Simulation summary

Calculations on MoSeTe (space group Pm) with DFT-LDA yield a density of states within about 0.4 eV of the Fermi level of 0.329 states/eV per atom.